Computed values

Within PBEsol, AlFe$_3$U$_2$ in P6$_3$/mmc (remark: doubtful) is found to have a DOS within ~0.4 eV of E$_F$ of 1.545 states/eV per atom, a degree of spin polarisation around E$_F$ of -21.52 %, a G$_{VRH}$ of 20.96 GPa, a Young's modulus (Voigt–Reuss–Hill average) of 60.37 GPa, an elastic tensor component C$_{11}$ of 213.5 GPa and an elastic tensor component C$_{12}$ of 188.9 GPa. Within optPBE-vdW, Cr4AgHgSe8 in F-43m is found to have a DOS within ~0.4 eV of E$_F$ of 0.349 states/eV per atom, a degree of spin polarisation around E$_F$ of 66.84 % and a maximum atom-resolved spin moment of 2.937 μ_B. Sn$_6$Ni$_3$CoY in Cm (-3% biaxial strain in the (001) plane) was studied in PBEsol, where its DOS within ~0.4 eV of E$_F$ equals 0.555 states/eV per atom, its total energy per atom referenced to zero strain equals 11.29 meV per atom and its mean biaxial stress (tension positive) equals -3.191 GPa. Mn$_5$Li$_7$O$_{12}$ in P2/m (-3% biaxial strain in the (100) plane) was studied in OFR2, where its DOS within ~0.4 eV of E$_F$ equals 0.222 states/eV per atom, its degree of spin polarisation around E$_F$ equals -99.73 % and its maximum atom-resolved spin moment equals 2.301 μ_B. Within optB88-vdW, YHf3N4 in P63/mmc is found to have a DOS within ~0.4 eV of E$_F$ of 0.288 states/eV per atom. Al$_5$Fe in P$\bar{6}$2m (no spin) was studied in rMS-RPBEl, where its DOS within ~0.4 eV of E$_F$ equals 0.492 states/eV per atom and its energy relative to the ferromagnetically initialized state equals 13.36 meV per Fe atom. GaAlNp in P6/mmm (+1.2% biaxial strain in the (0001) plane) was studied in optB86b-vdW, where its DOS within ~0.4 eV of E$_F$ equals 1.554 states/eV per atom, its degree of spin polarisation around E$_F$ equals 33.24 % and its maximum atom-resolved spin moment equals 3.614 μ_B. Within r²SCAN+D3(BJ), C₁₂H₁₆Cl₂AgN₄O₈ in P1̄ is found to have a DOS within ~0.4 eV of E$_F$ of 0.066 states/eV per atom. Within PBEsol, ordered NbW$_{0.25}$Mo$_{0.75}$ in I4/mmm (I4/mmm order with 50% unlike pairs) is found to have a DOS within ~0.4 eV of E$_F$ of 0.676 states/eV per atom and a ΔE vs. P4/mmm order of 0.874 meV per atom. ZrTi5S8 in Cmmm (+1.5% uniaxial strain along [001]) was studied in optB88-vdW, where its DOS within ~0.4 eV of E$_F$ equals 0.760 states/eV per atom. Within PBEsol, Zr$_2$HfCo$_6$Si$_6$ in C2/m (+5.4% shear strain between [010] and [001]) is found to have a DOS within ~0.4 eV of E$_F$ of 0.589 states/eV per atom, a total energy per atom referenced to zero strain of 17.14 meV per atom and a τ$_{shear}$ of 7.729 GPa. ReUB$_4$ in Cmmm was studied in r2SCAN, where its DOS within ~0.4 eV of E$_F$ equals 0.633 states/eV per atom. Within HSE03, Ga$_6$Mn$_5$ in Immm is found to have a DOS within ~0.4 eV of E$_F$ of 0.314 states/eV per atom, a degree of spin polarisation around E$_F$ of -28.35 % and a maximum atom-resolved spin moment of 3.565 μ_B. In$_2$AlCu$_3$Pt$_6$ in C2/m was studied in r2SCAN, where its DOS within ~0.4 eV of E$_F$ equals 0.243 states/eV per atom, its G$_{VRH}$ equals 67.06 GPa, its Young's modulus (Voigt–Reuss–Hill average) equals 180.7 GPa, its Poisson's ratio (Hill) equals 0.347, its polycrystalline longitudinal elastic wave velocity v$_l$ equals 4.365 km/s and its transverse acoustic velocity v$_T$ in polycrystalline form equals 2.111 km/s. Within AM05, Ag$_3$FeF$_7$ in Cmmm is found to have a DOS within ~0.4 eV of E$_F$ of 0.559 states/eV per atom, a degree of spin polarisation around E$_F$ of 31.39 % and a maximum atom-resolved spin moment of 3.992 μ_B. V$_5$Ge$_3$ in P6$_3$/mcm (+2% uniaxial strain along [1-100]) was studied in r2SCAN (remark: doubtful), where its DOS within ~0.4 eV of E$_F$ equals 0.695 states/eV per atom, its degree of spin polarisation around E$_F$ equals 15.43 %, its maximum atom-resolved spin moment equals 1.178 μ_B, its total energy per atom referenced to zero strain equals 3.868 meV per atom and its longitudinal stress in uniaxial tension (+) or compression (−) equals 4.637 GPa.